First-principles data

We ran r2SCAN+SOC on vanadium-site Ta in rhombohedral Zr2V3Cr in R-3m (1 in 12) and found that its substitution energy E_sub is 0.09 eV.
When Ta-site Sb in trigonal TaSn3S7Se in P3m1 (1 in 4) is calculated with r2SCAN+D3(BJ), the density of states within about 0.4 eV of the Fermi energy is 0.142 states/eV per atom.
When monoclinic Sr4Cu2Al3(110) in C2/m (7.8 Å film) is calculated with BEEF-vdW (remark: doubtful: it includes the strain energy of another functional's geometry), the surface energy per unit area is 0.65 J/m2.
When orthorhombic Fe6PdNi5 in Cmmm is calculated with PBEsol, the lattice constant a is 3.540 angstrom, the lattice constant b is 10.62 angstrom, the c-axis length is 7.152 angstrom, the crystal density is 9.075 g/cm3, the nearest-neighbor distance averaged over all atoms is 2.467 angstrom and the separation of the closest pair of atoms is 2.439 angstrom.
We ran PBEsol on orthorhombic TlHgCl3(010) in Pnma (8.6 Å film) and found that its VBM depth below vacuum is 6.69 eV.
We ran GAM on Hf4Ag3AuCu16 in P-43m and found that its density of states within about 0.4 eV of the Fermi energy is 0.416 states/eV per atom.
We ran r2SCAN+rVV10 on a neutral Ge interstitial in LaCoIrGe2 in I-4m2 (25-atom cell, from the pure elements) and found that its E_f is 3.20 eV.
We ran HSE06 on Mo-site Nb in tetragonal TiVMo2O10 in P4 (1 in 4) (remark: doubtful) and found that its calculated maximum bandgap in the neighbourhood of the Fermi energy is 1.341 eV and its calculated gap between the highest occupied and lowest unoccupied levels is 1.341 eV.